DFT results

formula; symmetry; case; theory; remark; ΔE_sub [eV]
CaCu2Sb2O4Se2; P-1, triclinic; P_Se, 1 in every 8 substituted; BEEF-vdW; doubtful: it includes the strain energy of another functional's geometry; 1.02